formula & space group & theory & result \\
\hline
Fr2K2OI2 & I4/mmm & r2SCAN+D3(BJ)-ATM & lowest optical phonon at the zone centre (negative if imaginary) 26.57 cm⁻¹; mean electronic relative permittivity 3.053; long-wavelength refractive index (mean over directions) 1.747 \\
arsenic sulfoiodide (AsSI) & C2/m & rVV10 & volume 28.5 Å³/atom \\